First-principles data

DyCuIn(111) slab (No. 216); the study of adsorption in BEEF-vdW (on RPBE's structures); BEEF-vdW uncertainty in the adsorption energy of OH: 0.34 eV; σ$_{BEEF}$-vdW(ΔE$_{ads}$(Cl)): 0.21 eV; standard deviation of E$_{ads}$(Cl) − E$_{ads}$(OH) over the BEEF-vdW ensemble: 0.17 eV